Simulation summary

BaCe2ZnS5 (I4/mcm) | r2SCAN | magnetic moment per atom 0.22 μB per atom
α-tungsten diphosphide | r2SCAN | electron–phonon mass-enhancement parameter λ 0.37 | partial λ of the lowest three phonon branches relative to λ_tot 29 % | critical temperature for superconductivity 0.24 K | anisotropic superconducting transition temperature 0.25 K | critical temperature Tc estimated with McMillan's equation 0.28 K | Tc^AD 0.29 K
Sc3PdAu2In3 (P-62m) | r2SCAN | % change in a per 1% change in cell volume 0.18 | per cent change in c-axis length for a unit-cell volume change of 1 per cent 0.64
US2O9 (P-1) | r2SCAN | hole Fröhlich parameter αh 7.69 | mean longitudinal optical phonon energy 54 meV
Cs2S2O8 (cesium persulfate) (P2_1/c), free holes | r²SCAN + SOC (remark: The holes are so heavy that they may hop rather than move in bands, which the calculation assumes) | Seebeck coefficient at 900 K and a carrier concentration of 1e+18 cm⁻³ 890 μV K⁻¹ | Seebeck coefficient at 900 K and a carrier concentration of 1e+19 cm⁻³ 692 μV K⁻¹ | Seebeck coefficient at 900 K and a carrier concentration of 1e+20 cm⁻³ 493 μV K⁻¹ | Seebeck coefficient at 900 K and a carrier concentration of 1e+21 cm⁻³ 295 μV K⁻¹
cubic Ca2Sn (Fm-3m), holes | r²SCAN + SOC (remark: The undoped crystal's own electrons and holes change the coefficient by 10 μV/K or more up to 10¹⁸ per cm³ at 600 K and up to 10²⁰ at 900 K, and the second set's often at heavier doping and lower temperature too. Those values, of which some even have their sign reversed, hang on the gap, and on giving electrons and holes the same relaxation time. r2SCAN usually makes a gap too narrow. HSE06 gives these bands a gap of 0.93 eV) | Seebeck coefficient at 300 K and a carrier concentration of 1e+18 cm⁻³ 700 μV K⁻¹ | Seebeck coefficient at 300 K and a carrier concentration of 1e+19 cm⁻³ 502 μV K⁻¹ | Seebeck coefficient at 300 K and a carrier concentration of 1e+20 cm⁻³ 313 μV K⁻¹ | Seebeck coefficient at 300 K and a carrier concentration of 1e+21 cm⁻³ 174 μV K⁻¹
ordered Ge0.5Si0.5S2 (I-4) | r2SCAN | specific heat cv at 298 K 0.552 J/g·K
GeTe2F12 (Pnnm) | r2SCAN | formation energy from the elements -2.37 eV atom⁻¹